Within DFT (PBEsol), Ca3Mg3In2Ga (space group P-62m) is found to have a lowest optical-branch frequency at the BZ center (negative for an imaginary mode) of 82.10 cm^-1.

Y5CuGa4 (space group P4/mmm) was studied in PET-OMAD-S (machine-learned potential), where its lowest optical-branch frequency at the BZ center (negative for an imaginary mode) equals 49.30 cm^-1.

Within PET-OMat-S (machine-learned potential), VKCl$_6$ (space group F$\bar{4}$3m) is found to have a lowest optical-branch frequency at the BZ center (negative for an imaginary mode) of 32.71 cm^-1.

Within hybrid DFT (HSE06), MgIn8 (space group I4/mmm) is found to have a lowest optical-branch frequency at the BZ center (negative for an imaginary mode) of 30.33 cm^-1.

Within DFT (PBEsol), Cu$_5$Rh$_2$ (space group C2/c) is found to have a lowest optical-branch frequency at the BZ center (negative for an imaginary mode) of 99.13 cm^-1.

InCdTlBr$_6$ (space group P312) was studied in DFT (PBEsol), where its lowest optical-branch frequency at the BZ center (negative for an imaginary mode) equals 24.29 cm^-1.

Within DFT (PBEsol), In$_2$ZnAg$_2$S$_5$ (space group Cm) is found to have a lowest optical-branch frequency at the BZ center (negative for an imaginary mode) of 29.53 cm^-1.

Within DFT (r2SCAN), Pb$_6$S$_5$ (space group C2/m) is found to have a lowest optical-branch frequency at the BZ center (negative for an imaginary mode) of -59.72 cm^-1.

Within DFT (PBEsol), Ba3LaO4 (space group I4/mmm) is found to have a lowest optical-branch frequency at the BZ center (negative for an imaginary mode) of -59.54 cm^-1.

Within DFT (PBEsol), Pd$_2$CaGeSi (space group I4mm) is found to have a lowest optical-branch frequency at the BZ center (negative for an imaginary mode) of 104.9 cm^-1.

Pd$_4$RhCa$_5$ (space group P4/mmm) was studied in DFT (PBEsol), where its lowest optical-branch frequency at the BZ center (negative for an imaginary mode) equals 45.43 cm^-1.

Within PET-OMat-S (machine-learned potential), Co$_4$Ir (space group I4/mmm) is found to have a lowest optical-branch frequency at the BZ center (negative for an imaginary mode) of 104.4 cm^-1.